First-principles data

Calculations on MnPt3Cu (space group Cmcm) with SevenNet-0 (machine-learned potential) (remark: not the ground state) yield a mean atomic volume of 14.6 A^3/atom.
Calculations on NbPb₂ (space group Fddd) with hybrid DFT (HSE06) yield a mean atomic volume of 23.9 A^3/atom.
With rVV10, we obtain for AlGa₃Te₁₀ (space group P1) (remark: doubtful: it relaxed to a cell whose proportions differ from the given one's by over 8%) a mean atomic volume of 33.0 A^3/atom.
Calculations on Zn₃PbSe₄ (space group Pm3̄m) with DFT (LDA) yield a mean atomic volume of 20.3 A^3/atom.
Calculations on V₂CoNi₅ (space group I4/mmm) with DFT (r2SCAN) (remark: doubtful) yield a mean atomic volume of 11.0 A^3/atom.
Calculations on Ta₂Pd₁₈In₃Ga (space group I4/mmm) with MACE-MPA-0 (machine-learned potential) yield a mean atomic volume of 16.0 A^3/atom.
With DFT (r2SCAN), we obtain for Ti₄Ga₂Sn₃Ge₃ (space group Cm) a mean atomic volume of 17.9 A^3/atom.
With MACE-MPA-0 (machine-learned potential), we obtain for FeCoPtNi (space group R3m) a mean atomic volume of 12.8 A^3/atom.